Calculations on the reaction Hf(N(CH3)2)3(NH)* + H* → Hf(N(CH3)2)2(NH)* + HN(CH3)2* on Hf/N-terminated HfN(100) with r²SCAN+rVV10//rev-vdW-DF2 (remark: this method puts whole depositions too far uphill) yield a reaction energy with each species adsorbed separately of 1.13 eV.
Calculations on Y on Ge's site in α-quartz GeO2 (P3121) (charge 0, spin 1/2, about C1 symmetry, nucleus: O with 1 Ge at 1.81 Å and 1 Y at 2.48 Å, with the most spin) with HSE06 hybrid DFT (remark: a lower, rearranged state exists) yield a ¹⁷O A-tensor eigenvalue of smallest magnitude of 87.9 MHz, an intermediate-magnitude principal value of the ¹⁷O hyperfine tensor of 91.3 MHz, an oxygen-17 hyperfine interaction tensor eigenvalue farthest from zero of -314 MHz and a core contribution to the ¹⁷O Fermi contact term of 115 MHz.
With r²SCAN+rVV10, we obtain for a surface Si atom (bonded to 3 N, and to N of the adsorbate; 0.2 Å below the adsorbate-free surface's top heavy atom; one of 3 alike) beside intact adsorbed Zr(NEtMe)4 on pristine (0001) facet of β-phase Si3N4 (surface concentration Γ = 0.67 nm⁻²) (remark: the surface is metastable, as it has a lower form; partly dissociated, with a bond stretched by over 18%) a smallest bond length d(Si–N) of 1.69 Å, a d_max(Si–N) of 1.79 Å and a Si–N(ads) bond length of 1.79 Å.
Calculations on Al on Hf's site next to F on O's site in HfO2 (Pca21) (charge -1, spin 1/2, on the O site with 3 Hf at a mean 2.10 Å, about C1 symmetry, nucleus: Hf with 7 O at 2.05 to 2.28 Å, 3.24 Å from the atom with the most spin) with HSE06 hybrid DFT (remark: this charge is never the stable one; the electron may be partly the host's own) yield a Voronoi atomic spin population ρ of 0.216 electrons, a net s-electron spin within the atom's projector augmented-wave sphere of 0.001 electrons, a Np↑ − Np↓ in the atom's PAW sphere of 0.004 electrons and a d-orbital spin population in the atom's PAW sphere of 0.170 electrons.
With r²SCAN+rVV10, we obtain for the reaction O-H* + AlMe3 → O-AlMe2* + CH4 (first ligand exchange) on Si(111), with one OH on each top Si atom (periodic cell with a 1.15 nm² cross section) a zero-point vibrational energy (ZPVE) correction to the barrier from the adsorbed state of -0.10 eV, a zero-point vibrational energy (ZPVE) correction to the transition state energy with respect to the isolated reactants of -0.01 eV, a ZPE correction to E_ads (before reaction) of 0.09 eV and a change in zero-point energy from isolated reactants to isolated products of 0.07 eV.
Calculations on the (010) 180° DW in polar Pca21-phase ZrO2 (wall preserving the tetragonal pattern and polar-layer alignment, Δa/a = +3% and Δb/b = 0% at right angles to the polar axis) with LDA on r²SCAN+rVV10 geometries (remark: not checked against measurements; may be far too low, as this method favours a form midway through the step) yield a rigid-wall hopping barrier for one step, O staying in its cation tetrahedron of 32.1 mJ/m².
Calculations on monoclinic (P21/c) HfO2 with Ba on 6.25% of the cation sites and compensating vacancies on 3.12% of the O sites (clamped to the polar phase's (001) plane at -2% biaxial strain, in its own lowest orientation, one quasi-random Hf30Ba2O62 cell) with HSE06 on r²SCAN+rVV10 geometries (remark: not checked against measurements; the monoclinic phase is strongly distorted) yield a ΔE relative to the polar Pca2_1 film of -11.8 meV per formula unit.
Calculations on non-polar orthorhombic (Pbcn) HfO2 with Se on 1.56% of the anion sites (stress-free, Hf32O63Se cell) with r2SCAN meta-GGA (remark: not checked against measurements) yield a total energy relative to the ferroelectric orthorhombic phase (Pca21) of -4.5 meV per formula unit.